Computed values

amorphous Al2O3 surface at a coverage of 7.2 OH per nm², Cl atom (bonded to B; accepting an H bond from O; one of 3 alike) of intact adsorbed BCl3, coverage = 0.90/nm2 / HSE06 ΔSCF on r2SCAN+rVV10 geometries (remark: its lab check passed, but had no case like this; one small patch, and a learned potential made the glass; the surface is metastable, as it has a lower form; a bond of the surface opens) / chlorine 2p3/2 ionisation energy referred to the adsorbate-free surface's vacuum level after calibration against a single measured line: 204.18 eV
(0001)-oriented wurtzite-phase ZnO, surface-hydroxylated to 5.6 bridging OH groups/nm², Cl atom (in Cl3Zr; bonded to Zr) of the adsorbed product of the step O-H* + ZrCl4 → O-ZrCl3* + HCl, coverage = 0.92/nm2 / r2SCAN ΔSCF on r2SCAN+rVV10 geometries (remark: its lab check passed, but had no case like this; the slab has an unscreened polarization field; the slab's own field lowers the top's lines by roughly 0.2 eV against the substrate's; the product may have lower forms) / chlorine 2p3/2 ionisation energy referred to the adsorbate-free surface's vacuum level after calibration against a single measured line: 201.82 eV
hydroxylated α-cristobalite SiO2(101) (single silanols, 4.9 OH/nm²), Cl atom (in Cl4Mo; bonded to Mo; one of 2 alike) of the adsorbed product of the step O-H* + MoCl5 → O-MoCl4* + HCl, coverage = 0.61/nm2 / HSE06 ΔSCF on r2SCAN+rVV10 geometries (remark: its lab check passed, but had no case like this; the product may have lower forms) / chlorine 2p3/2 ionisation energy referred to the adsorbate-free surface's vacuum level after calibration against a single measured line: 205.50 eV
0.25 ML O(hcp)/Ru(0001)-(2×2), Cl atom (bonded to 3 Ru of the surface) of reacted SOCl2 (split into OS (on Ru) and 2 × Cl (on Ru)), coverage = 0.99/nm2 / RPBE ΔSCF on r2SCAN+rVV10 geometries (remark: other products may be lower) / BE(Cl 2p3/2) relative to the Fermi edge with single-line experimental calibration: 198.50 eV
adsorbate-free (111) surface of CoSi2 with Si/Co/Si as its top three atomic layers, Cl atom (bonded to Si; one of 2 alike) of intact adsorbed SiCl2, coverage = 0.91/nm2 / RPBE ΔSCF on r2SCAN+rVV10 geometries (remark: its lab check passed, but had no case like this) / BE(Cl 2p3/2) relative to the Fermi edge with single-line experimental calibration: 198.95 eV
Mo(110)-(2×1)-O (θ = 1/2, 3-fold hollow sites), Cl atom (in AlCl2; bonded to Al; Cl-Al 2.08 Å) of reacted AlCl3 (split into AlCl2 (on O) and Cl (on Mo)), coverage = 0.89/nm2 / PBEsol ΔSCF on r2SCAN+rVV10 geometries (remark: its lab check passed, but had no case like this; other products may be lower) / BE(Cl 2p3/2) relative to the Fermi edge with single-line experimental calibration: 199.16 eV
adsorbate-free Ir(111), Cl atom (in Cl2In; bonded to In) of reacted InCl3 (split into Cl2In (on Ir) and Cl (on Ir)), coverage = 0.98/nm2 / r2SCAN ΔSCF on r2SCAN+rVV10 geometries (remark: its lab check passed, but had no case like this; other products may be lower; a charge-transfer final state, so the main line may lie higher) / BE(Cl 2p3/2) relative to the Fermi edge with single-line experimental calibration: 197.86 eV
chlorinated monoclinic HfO2(-111), with 2.3 terminal Cl and 6.9 bridging Cl per nm², surface Cl atom (bonded to Hf; level with the surface's top heavy atom; one of 3 alike) / HSE06 ΔSCF on r2SCAN+rVV10 geometries (remark: its lab check passed, but had no case like this) / Cl 2p3/2 ionization potential (IP, relative to vacuum, aligned to one experimental line): 203.90 eV